Relaxed structures from a DFT study of an O vacancy near the interface of Al2O3 on cation-terminated In0.5Ga0.5As(001)

They can include metastable forms and reference structures, such as a clean host or a free molecule. Learned potentials proposed many of the starting structures, and made any amorphous part.

A reaction's end (Al58As48Ga28H4In28O97, charge +2), relaxed in r2SCAN:
263
Lattice="11.849 0 0 0 11.7451 0 0.4268 0.5867 31.418" pbc="T T T"
In 6.547 5.64 0.045
In 0.455 0.109 0.084
Ga 9.107 3.142 0.116
O 7.921 10.612 0.136
Ga 2.679 3.317 0.245
In 11.439 6.614 0.286
In 6.163 0.064 0.474
Ga 2.914 9.186 0.88
Ga 9.004 9.282 0.872
As 4.398 4.744 1.511
As 7.669 1.819 1.668
As 10.275 4.715 1.666
As 1.695 1.675 1.823
As 1.562 7.472 1.834
As 7.557 7.479 1.756
As 10.571 10.781 1.91
As 4.442 10.638 2.012
In 0.067 3.221 3.129
In 5.937 3.274 3.081
Ga 9.039 0.373 3.238
Ga 3.123 6.085 3.189
Ga 8.903 6.078 3.252
In 6.015 8.968 3.293
In 0.105 9.111 3.335
Ga 3.023 0.358 3.395
As 1.712 4.637 4.632
As 7.657 10.543 4.626
As 4.48 1.803 4.718
As 10.33 1.844 4.721
As 7.539 4.631 4.693
As 4.352 7.591 4.733
As 10.314 7.572 4.682
As 1.71 10.552 4.795
In 6.054 0.246 6.126
In 0.118 6.125 6.111
Ga 8.975 9.076 6.131
In 11.908 0.31 6.162
Ga 3.058 3.219 6.154
Ga 8.939 3.231 6.183
In 5.996 6.136 6.168
Ga 3.046 9.08 6.226
As 7.608 1.727 7.639
As 1.691 1.754 7.625
As 4.402 4.671 7.639
As 10.347 4.687 7.61
As 1.667 7.597 7.642
As 7.602 7.627 7.614
As 10.322 10.547 7.611
As 4.44 10.557 7.632
Ga 3.051 0.273 9.07
Ga 8.974 0.26 9.088
In 6.004 3.2 9.092
In 11.924 3.205 9.088
Ga 3.042 6.132 9.08
Ga 8.991 6.162 9.053
In 6.005 9.075 9.103
In 11.9 9.072 9.082
As 7.633 4.691 10.523
As 1.663 10.549 10.528
As 4.405 1.733 10.563
As 10.346 1.719 10.568
As 1.664 4.694 10.555
As 4.412 7.57 10.555
As 10.333 7.589 10.578
As 7.612 10.537 10.564
Ga 2.994 9.031 11.941
In 11.937 0.246 12.043
In 6.043 0.295 12.012
Ga 3.027 3.22 11.974
Ga 8.992 3.234 11.984
In 6.064 6.147 12.019
Ga 8.947 9.047 12.014
In 11.946 6.142 12.062
As 4.378 10.493 13.341
As 4.446 4.645 13.441
As 1.653 1.807 13.485
As 7.638 1.806 13.47
As 10.334 4.676 13.532
As 1.651 7.659 13.548
As 10.322 10.481 13.478
As 7.628 7.59 13.559
Ga 3.043 11.968 14.734
Ga 3.115 6.152 14.835
Ga 8.98 12.011 14.848
In 5.97 9.139 14.874
In 5.981 3.183 14.972
In 11.836 3.164 15.036
Ga 9.051 6.155 15.06
In 11.722 8.935 15.07
As 1.558 10.666 16.221
As 4.555 1.384 16.285
As 1.917 4.534 16.312
As 7.489 10.723 16.292
As 4.469 7.561 16.395
As 10.329 1.572 16.499
As 7.666 4.532 16.479
As 10.43 7.371 16.748
Ga 2.859 9.049 17.427
Ga 8.797 9.046 17.43
Ga 3.155 2.786 17.578
In 6.459 6.437 17.712
In 0.407 0.526 17.982
Ga 8.858 2.851 17.978
In 6.131 0.347 18.21
O 1.506 7.955 18.286
O 7.374 8.158 18.348
In 1.473 5.889 18.393
O 1.641 2.167 18.597
O 7.856 1.486 18.898
O 4.322 3.346 18.953
H 9.636 3.682 19.035
O 2.804 9.999 19.147
O 8.785 10.107 19.118
O 4.348 0.703 19.564
O 3.347 6.026 19.556
Al 1.335 9.048 19.646
O 6.068 5.89 19.748
Al 7.224 9.291 19.698
O 5.728 10.237 19.663
Al 4.644 4.851 19.753
O 11.722 11.627 19.943
Al 1.236 2.972 20.09
O 0.889 4.732 20.122
O 11.466 9.119 20.07
Al 10.147 10.691 20.107
Al 4.065 10.805 20.139
Al 4.46 2.217 20.536
Al 8.042 1.48 20.701
O 11.54 2.536 20.824
O 6.311 2.216 20.878
O 2.141 8.266 21.031
O 9.646 0.569 21.054
H 11.645 6.688 21.078
Al 3.186 6.885 21.06
O 2.674 2.965 21.151
H 0.447 7.044 21.218
O 7.255 8.239 21.169
O 4.854 4.071 21.35
Al 6.277 6.732 21.326
O 8.581 3.117 21.466
Al 11.46 0.842 21.606
O 9.524 9.795 21.556
Al 10.933 8.703 21.699
O 3.206 10.636 21.796
Al 10.281 3.294 21.927
Al 6.799 3.692 21.904
Al 0.796 4.937 21.898
O 7.404 11.92 21.863
O 4.655 7.014 21.959
O 4.361 1.192 22.153
O 2.401 5.722 22.169
O 10.912 4.949 22.258
O 6.979 5.455 22.342
O 1.278 0.951 22.36
Al 3.359 4.067 22.416
O 9.893 7.504 22.469
Al 8.401 8.626 22.543
Al 2.212 9.3 22.534
Al 6.05 1.072 22.589
O 0.405 9.151 22.736
Al 9.025 11.454 22.773
Al 2.904 12.156 22.831
O 10.921 11.464 23.024
O 11.023 2.338 23.226
O 6.571 2.69 23.337
O 1.38 3.922 23.411
Al 10.247 6.113 23.522
O 2.946 8.149 23.671
O 8.524 9.993 23.735
Al 1.015 2.105 23.754
O 4.239 4.706 23.762
Al 3.778 6.532 23.84
O 7.598 7.697 23.85
O 8.872 1.158 23.901
Al 11.923 10.417 23.991
Al 7.247 5.999 24.058
O 1.932 10.459 24.136
O 8.949 5.213 24.243
O 2.795 1.516 24.285
O 6.222 12.183 24.326
O 11.775 6.423 24.395
Al 7.374 1.757 24.584
O 5.291 6.783 24.735
Al 1.145 5.175 24.804
Al 10.311 1.67 24.895
Al 2.485 9.043 25.146
Al 8.172 8.956 25.145
O 12.105 1.379 25.181
O 2.643 5.926 25.244
Al 5.093 4.657 25.313
O 6.836 4.786 25.272
O 11.04 9.631 25.282
O 6.353 9.535 25.397
O 9.518 7.584 25.528
O 10.276 3.364 25.744
Al 8.564 4.142 25.71
Al 11.433 7.849 25.729
Al 6.055 11.226 25.82
Al 3.692 1.514 25.861
Al 5.424 8.138 25.91
O 7.87 2.512 26.039
O 4.668 3.036 25.995
O 1.284 8.351 26.196
O 9.742 0.501 26.255
O 1.06 4.255 26.291
O 3.773 8.733 26.268
O 4.524 11.802 26.414
O 8.593 9.695 26.73
Al 0.744 1.052 26.834
Al 10.268 10.533 26.761
O 4.545 5.367 26.934
O 11.186 6.577 27.023
Al 9.414 6.653 27.044
O 2.395 1.512 27.093
Al 11.414 3.662 27.099
Al 2.654 5.083 27.056
O 6.594 7.451 27.084
O 12.107 11.184 27.088
O 6.916 12.057 27.173
O 8.781 5.031 27.254
Al 8.449 1.265 27.364
Al 2.632 8.089 27.64
O 11.535 2.059 27.842
Al 4.887 3.646 27.779
O 1.928 6.445 27.961
Al 7.632 8.818 28.067
O 3.128 3.792 28.22
Al 5.624 6.331 28.165
O 10.832 9.445 28.22
O 6.051 9.703 28.436
Al 5.444 12.076 28.382
O 4.927 2.059 28.471
O 8.8 2.647 28.525
O 6.298 4.607 28.476
Al 12.12 6.206 28.457
O 4.18 7.537 28.458
O 8.891 7.459 28.452
Al 12.22 10.413 28.647
Al 8.047 4.217 28.736
O 11.772 4.49 28.67
O 1.965 9.507 28.701
Al 3.09 1.924 28.753
O 9.247 12.017 28.779
O 3.722 11.864 29.095
Al 10.56 1.4 29.228
Al 10.003 8.464 29.477
Al 5.209 8.564 29.462
O 8.438 9.481 29.541
O 6.237 7.129 29.747
O 11.437 7.177 29.681
O 11.738 11.767 29.732
Al 3.034 10.46 29.775
Al 8.106 11.147 29.808
O 6.55 12.011 29.835
O 1.715 2.106 29.887
Al 0.65 3.523 30.023
O 8.352 4.752 30.435
O 10.893 2.678 30.55
O 4.191 9.383 30.603
H 4.126 3.24 30.679
O 1.509 4.647 31.044
O 10.48 8.822 31.183
O 2.145 10.788 31.246

A reaction's end (Al58As48Ga28H4In28O97, charge +2), relaxed in HSE06:
263
Lattice="11.849 0 0 0 11.7451 0 0.4268 0.5867 31.418" pbc="T T T"
In 6.515 5.648 0.034
In 0.498 0.086 0.088
Ga 9.089 3.14 0.103
O 7.898 10.584 0.141
Ga 2.68 3.31 0.248
In 11.42 6.614 0.283
In 6.158 0.038 0.483
Ga 2.932 9.145 0.844
Ga 8.988 9.264 0.869
As 4.411 4.727 1.52
As 7.662 1.802 1.663
As 10.275 4.704 1.663
As 1.702 1.663 1.829
As 1.557 7.457 1.825
As 7.546 7.458 1.761
As 10.577 10.765 1.892
As 4.442 10.604 2.009
In 0.068 3.21 3.12
In 5.949 3.259 3.082
Ga 9.047 0.362 3.224
Ga 3.123 6.072 3.183
Ga 8.907 6.065 3.25
In 6.019 8.952 3.296
In 0.112 9.105 3.323
Ga 3.031 0.337 3.394
As 1.711 4.623 4.626
As 7.659 10.533 4.62
As 4.491 1.789 4.715
As 10.339 1.831 4.715
As 7.541 4.62 4.695
As 4.359 7.575 4.732
As 10.326 7.566 4.676
As 1.708 10.54 4.795
In 6.065 0.238 6.121
Ga 3.062 3.207 6.149
In 0.127 6.118 6.1
Ga 8.983 9.07 6.125
In 11.913 0.302 6.158
Ga 8.948 3.22 6.178
In 6.001 6.126 6.166
Ga 3.054 9.068 6.221
As 1.691 1.746 7.624
As 7.612 1.718 7.638
As 4.411 4.662 7.638
As 10.362 4.68 7.601
As 1.672 7.586 7.637
As 7.606 7.621 7.611
As 4.453 10.548 7.625
As 10.331 10.542 7.612
Ga 9.005 6.156 9.042
Ga 3.061 0.263 9.061
Ga 8.982 0.257 9.09
In 6.013 3.194 9.086
In 11.931 3.202 9.084
Ga 3.051 6.126 9.08
In 6.015 9.072 9.098
In 11.912 9.064 9.069
As 7.645 4.686 10.512
As 1.664 10.542 10.519
As 4.417 1.724 10.554
As 10.355 1.725 10.572
As 1.665 4.692 10.557
As 4.428 7.569 10.558
As 10.354 7.583 10.57
As 7.615 10.533 10.568
Ga 2.998 9.03 11.937
In 11.95 0.248 12.028
In 6.05 0.296 12.011
Ga 3.037 3.212 11.963
Ga 8.995 3.24 11.992
In 6.093 6.147 12.005
Ga 8.974 9.047 12.002
In 11.952 6.139 12.067
As 4.375 10.502 13.34
As 4.486 4.629 13.408
As 1.65 1.807 13.479
As 7.637 1.809 13.478
As 7.663 7.586 13.549
As 10.335 10.495 13.474
As 10.344 4.679 13.555
As 1.656 7.654 13.553
Ga 3.047 11.987 14.742
Ga 3.146 6.123 14.793
In 6.001 9.144 14.821
Ga 8.985 12.017 14.854
In 11.827 3.139 15.044
In 5.977 3.177 14.986
Ga 9.044 6.143 15.09
In 11.744 8.968 15.061
As 1.968 4.464 16.241
As 1.545 10.703 16.238
As 4.557 1.385 16.314
As 4.54 7.537 16.322
As 7.43 10.774 16.275
As 10.32 1.568 16.537
As 7.656 4.53 16.504
As 10.411 7.46 16.758
Ga 2.963 9.08 17.29
Ga 8.719 9.102 17.394
Ga 3.127 2.734 17.639
In 6.448 6.417 17.76
Ga 8.839 2.852 18.024
In 0.351 0.494 18.063
O 1.676 7.909 18.154
In 6.121 0.377 18.255
In 1.593 5.849 18.277
O 7.363 8.155 18.347
O 1.588 2.14 18.63
O 7.825 1.505 18.967
O 4.294 3.341 18.98
H 11.271 8.328 19.03
H 9.604 3.702 19.079
O 2.917 10.004 19.063
O 8.678 10.191 19.105
Al 1.587 8.945 19.541
O 4.361 0.731 19.606
O 3.33 5.994 19.576
Al 7.193 9.276 19.698
O 5.744 10.27 19.667
Al 4.613 4.819 19.82
O 6.034 5.872 19.782
O 11.641 8.839 19.775
O 0.758 4.737 19.9
O 11.581 11.512 19.994
Al 1.165 2.996 20.115
Al 4.095 10.825 20.145
Al 9.921 10.835 20.179
Al 4.386 2.25 20.612
Al 7.958 1.55 20.779
O 11.477 2.469 20.801
O 6.264 2.28 20.937
O 2.274 8.27 20.978
O 9.541 0.575 21.15
O 2.602 2.94 21.138
Al 3.16 6.802 21.11
H 11.946 6.987 21.078
O 7.239 8.224 21.161
O 9.671 9.543 21.349
O 4.734 4.062 21.417
Al 6.248 6.726 21.359
O 8.563 3.131 21.542
Al 0.51 5.497 21.461
Al 11.035 8.41 21.523
Al 11.433 0.832 21.682
O 3.226 10.62 21.773
Al 10.297 3.278 21.953
Al 6.736 3.72 21.981
O 4.621 6.952 21.998
O 7.344 11.99 21.959
O 2.192 5.67 22.083
O 4.318 1.187 22.194
O 10.921 4.917 22.275
O 1.261 0.892 22.406
O 6.945 5.467 22.382
Al 3.115 4.069 22.496
O 9.918 7.427 22.491
Al 8.493 8.586 22.475
O 0.409 9.193 22.498
Al 2.225 9.277 22.482
Al 5.983 1.11 22.686
Al 8.952 11.584 22.89
Al 2.89 12.086 22.854
O 10.839 11.456 23.042
O 11.04 2.301 23.232
O 6.504 2.718 23.412
O 1.607 3.763 23.615
Al 10.251 6.073 23.572
O 2.916 8.105 23.628
O 8.567 9.993 23.622
Al 1.071 2.061 23.807
O 4.195 4.75 23.756
O 7.649 7.72 23.815
Al 3.837 6.557 23.905
Al 11.874 10.325 23.855
O 8.841 1.244 23.99
Al 7.205 6.049 24.098
O 1.879 10.373 24.06
O 8.92 5.218 24.276
O 6.2 0.473 24.417
O 2.815 1.304 24.368
O 11.793 6.379 24.415
Al 7.324 1.814 24.67
O 5.365 6.872 24.709
Al 1.205 5.124 24.764
Al 10.328 1.718 24.946
Al 2.457 9 25.099
Al 8.214 8.966 25.081
O 12.107 1.447 25.235
O 11.074 9.588 25.222
Al 5.075 4.54 25.277
O 6.803 4.78 25.264
O 2.649 5.97 25.262
O 6.406 9.566 25.389
O 9.543 7.572 25.511
Al 8.552 4.172 25.739
Al 11.452 7.803 25.714
O 10.273 3.397 25.781
Al 3.707 1.431 25.918
Al 5.452 8.189 25.919
Al 6.112 11.227 25.901
O 4.671 2.962 25.996
O 7.863 2.555 26.106
O 1.29 8.338 26.194
O 3.775 8.765 26.2
O 9.767 0.52 26.285
O 1.068 4.311 26.325
O 4.593 11.782 26.556
O 8.642 9.708 26.667
Al 10.32 10.531 26.714
Al 0.755 1.067 26.859
O 4.559 5.331 26.879
O 11.186 6.583 27.041
Al 9.42 6.673 27.042
O 2.411 1.487 27.141
Al 11.44 3.689 27.117
Al 2.653 5.108 27.051
O 6.633 7.46 27.058
O 12.121 11.189 27.058
O 6.974 12.079 27.223
O 8.754 5.073 27.268
Al 8.488 1.305 27.412
Al 2.642 8.103 27.595
Al 4.882 3.655 27.773
O 11.557 2.083 27.868
O 1.948 6.469 27.979
Al 7.672 8.848 28.023
Al 5.647 6.329 28.11
O 3.135 3.81 28.215
O 10.856 9.466 28.2
O 8.908 7.493 28.442
O 4.216 7.55 28.361
O 6.08 9.691 28.39
Al 5.444 12.113 28.392
O 4.934 2.09 28.501
O 8.799 2.695 28.548
O 6.289 4.62 28.466
Al 12.139 6.222 28.459
Al 0.402 10.421 28.615
Al 8.033 4.244 28.742
O 11.781 4.511 28.697
O 1.998 9.531 28.662
Al 3.101 1.951 28.787
O 9.27 12.08 28.842
O 3.737 11.9 29.151
Al 10.621 1.401 29.258
Al 5.227 8.557 29.404
Al 10.022 8.492 29.458
O 8.467 9.526 29.491
O 6.215 7.112 29.728
O 11.468 7.21 29.678
O 11.797 11.769 29.717
Al 3.055 10.467 29.757
Al 8.112 11.173 29.807
O 1.722 2.128 29.914
O 6.543 12.009 29.85
Al 0.653 3.539 30.045
O 8.324 4.768 30.451
O 10.902 2.687 30.567
O 4.203 9.361 30.556
H 4.131 3.237 30.679
O 1.513 4.65 31.073
O 10.454 8.804 31.18
O 2.162 10.758 31.233

A reaction's end (Al58As48Ga28H4In28O97, charge +2), relaxed in HSE06:
263
Lattice="11.849 0 0 0 11.7451 0 0.4268 0.5867 31.418" pbc="T T T"
In 0.479 0.1 0.107
Ga 9.081 3.141 0.097
In 6.516 5.652 0.054
O 7.891 10.599 0.137
Ga 2.67 3.314 0.246
In 11.41 6.619 0.291
In 6.151 0.054 0.48
Ga 2.916 9.176 0.867
Ga 8.976 9.274 0.868
As 4.396 4.732 1.521
As 7.654 1.813 1.665
As 10.263 4.706 1.661
As 1.689 1.679 1.834
As 1.545 7.473 1.828
As 7.537 7.47 1.77
As 10.561 10.77 1.901
As 4.439 10.626 2.019
In 0.052 3.22 3.131
In 5.935 3.265 3.087
Ga 9.032 0.37 3.232
Ga 3.108 6.082 3.186
Ga 8.897 6.07 3.255
In 6.005 8.962 3.306
In 0.095 9.109 3.334
Ga 3.019 0.35 3.4
As 1.696 4.634 4.632
As 7.646 10.54 4.628
As 4.477 1.798 4.721
As 10.325 1.837 4.721
As 7.528 4.625 4.697
As 4.344 7.582 4.736
As 10.311 7.568 4.682
As 1.695 10.548 4.796
In 6.048 0.242 6.129
In 0.109 6.122 6.113
Ga 8.968 9.072 6.132
In 11.899 0.305 6.164
Ga 3.047 3.215 6.154
Ga 8.931 3.225 6.185
In 5.986 6.13 6.17
Ga 3.035 9.074 6.228
As 7.596 1.722 7.642
As 1.677 1.75 7.626
As 4.396 4.667 7.641
As 10.342 4.683 7.611
As 1.653 7.592 7.645
As 7.589 7.622 7.614
As 10.318 10.543 7.613
As 4.435 10.553 7.631
Ga 3.043 0.268 9.071
Ga 8.966 0.255 9.09
In 5.995 3.196 9.093
In 11.916 3.203 9.088
Ga 3.033 6.128 9.082
Ga 8.981 6.156 9.054
In 5.997 9.072 9.101
In 11.892 9.069 9.084
As 7.618 4.687 10.525
As 1.651 10.546 10.53
As 4.4 1.729 10.564
As 10.342 1.718 10.568
As 1.653 4.689 10.559
As 4.407 7.569 10.556
As 10.329 7.585 10.577
As 7.597 10.534 10.564
Ga 2.987 9.028 11.944
In 11.932 0.25 12.04
In 6.033 0.291 12.013
Ga 3.019 3.214 11.979
Ga 8.982 3.229 11.985
In 6.051 6.142 12.019
Ga 8.938 9.042 12.011
In 11.938 6.141 12.062
As 4.372 10.493 13.347
As 4.44 4.64 13.446
As 1.642 1.802 13.494
As 7.623 1.801 13.473
As 10.329 4.673 13.529
As 10.316 10.486 13.468
As 7.611 7.587 13.553
As 1.64 7.655 13.551
Ga 3.038 11.966 14.749
Ga 3.106 6.147 14.842
Ga 8.969 12.004 14.848
In 5.961 9.136 14.872
In 5.976 3.185 14.977
In 11.826 3.165 15.035
Ga 9.043 6.158 15.049
In 11.719 8.952 15.055
As 1.55 10.665 16.239
As 4.555 1.389 16.297
As 1.903 4.527 16.324
As 7.473 10.717 16.295
As 4.469 7.556 16.392
As 10.326 1.569 16.493
As 7.661 4.533 16.48
As 10.429 7.383 16.717
Ga 2.855 9.036 17.435
Ga 8.784 9.036 17.427
Ga 3.143 2.781 17.595
In 6.449 6.43 17.72
In 0.392 0.528 17.986
Ga 8.842 2.833 17.978
In 6.125 12.081 18.212
O 1.51 7.932 18.283
O 7.359 8.152 18.344
In 1.463 5.88 18.407
O 1.621 2.17 18.61
O 7.836 1.474 18.906
O 4.306 3.337 18.974
H 9.629 3.648 19.042
O 8.78 10.091 19.118
O 2.808 9.963 19.162
H 9.614 6.354 19.423
O 4.349 0.693 19.575
O 3.328 6.006 19.575
O 6.045 5.885 19.748
Al 1.339 9 19.656
Al 7.218 9.278 19.696
O 5.729 10.236 19.665
Al 4.628 4.842 19.772
O 11.695 11.61 19.934
Al 1.227 2.989 20.096
O 0.87 4.756 20.141
H 9.501 6.131 20.126
O 11.481 9.066 20.077
Al 10.126 10.69 20.112
Al 4.062 10.793 20.144
Al 4.462 2.208 20.547
Al 8.037 1.481 20.709
O 11.54 2.539 20.837
O 6.31 2.217 20.886
O 2.118 8.234 21.049
O 9.638 0.565 21.055
Al 3.163 6.864 21.078
O 2.654 2.984 21.169
O 7.248 8.23 21.17
Al 6.264 6.725 21.326
O 4.85 4.059 21.364
O 8.585 3.118 21.47
O 9.528 9.781 21.548
Al 11.455 0.836 21.602
Al 10.941 8.7 21.698
O 3.199 10.629 21.797
Al 10.283 3.303 21.936
Al 6.801 3.686 21.91
Al 0.805 4.903 21.918
O 7.406 11.93 21.877
O 4.642 6.998 21.959
O 4.358 1.187 22.16
O 2.386 5.712 22.191
O 10.931 4.966 22.258
O 6.982 5.45 22.335
O 1.273 0.95 22.363
Al 3.361 4.071 22.43
O 9.918 7.498 22.466
Al 8.411 8.613 22.535
Al 2.206 9.29 22.53
Al 6.048 1.072 22.6
O 0.403 9.143 22.743
Al 9.029 11.455 22.775
Al 2.897 12.148 22.836
O 10.926 11.457 23.008
O 11.017 2.35 23.237
O 6.58 2.683 23.338
O 1.377 3.914 23.434
Al 10.265 6.118 23.526
O 2.947 8.149 23.669
O 8.53 9.982 23.72
Al 1.009 2.101 23.756
O 4.24 4.718 23.768
Al 3.777 6.537 23.848
O 7.606 7.692 23.845
O 8.89 1.143 23.912
Al 7.274 5.992 24.047
Al 11.925 10.415 23.983
O 1.931 10.457 24.126
O 8.963 5.214 24.239
O 2.793 1.504 24.292
O 6.231 12.186 24.338
O 11.778 6.426 24.411
Al 7.391 1.751 24.577
O 5.281 6.794 24.747
Al 1.145 5.179 24.814
Al 10.307 1.689 24.919
Al 2.483 9.043 25.137
Al 8.178 8.96 25.139
O 12.099 1.394 25.187
O 2.642 5.928 25.248
Al 5.094 4.692 25.32
O 6.841 4.8 25.264
O 11.049 9.643 25.284
O 6.361 9.548 25.403
O 9.523 7.595 25.525
Al 8.567 4.156 25.722
Al 11.435 7.859 25.732
O 10.282 3.384 25.766
Al 6.072 11.241 25.841
Al 3.698 1.537 25.869
Al 5.425 8.153 25.914
O 7.89 2.521 26.015
O 4.657 3.068 25.999
O 1.287 8.361 26.193
O 9.748 0.521 26.282
O 1.056 4.277 26.306
O 3.773 8.754 26.258
O 4.551 11.842 26.438
O 8.604 9.71 26.715
Al 0.748 1.071 26.834
Al 10.277 10.547 26.755
O 4.537 5.391 26.938
O 11.182 6.601 27.033
Al 9.413 6.678 27.046
O 2.397 1.528 27.095
Al 11.418 3.678 27.116
Al 2.65 5.103 27.057
O 6.595 7.47 27.087
O 12.113 11.205 27.087
O 6.932 12.079 27.189
O 8.764 5.067 27.253
Al 8.455 1.306 27.384
Al 2.637 8.107 27.631
Al 4.872 3.677 27.78
O 11.543 2.073 27.854
O 1.929 6.468 27.961
Al 7.641 8.845 28.057
O 3.119 3.815 28.222
Al 5.617 6.358 28.166
O 10.843 9.468 28.216
O 4.183 7.564 28.446
O 6.066 9.713 28.435
Al 5.445 12.123 28.38
O 4.919 2.096 28.477
O 8.721 2.696 28.507
O 6.273 4.644 28.482
Al 12.123 6.225 28.459
O 8.892 7.487 28.452
Al 0.391 10.419 28.632
Al 8.013 4.258 28.736
O 11.773 4.51 28.681
O 1.983 9.531 28.689
Al 3.086 1.95 28.756
O 9.256 12.078 28.82
O 3.728 11.892 29.096
Al 10.628 1.369 29.252
Al 10.007 8.489 29.469
Al 5.216 8.583 29.451
O 8.457 9.523 29.514
O 11.454 7.205 29.683
O 11.777 11.757 29.741
O 6.221 7.142 29.759
Al 3.049 10.483 29.766
Al 8.1 11.178 29.805
O 6.541 12.036 29.841
O 1.709 2.116 29.889
Al 0.645 3.531 30.029
O 8.321 4.774 30.444
O 10.884 2.683 30.541
O 4.197 9.398 30.591
H 4.12 3.233 30.679
O 1.503 4.642 31.056
O 10.448 8.806 31.188
O 2.164 10.796 31.24
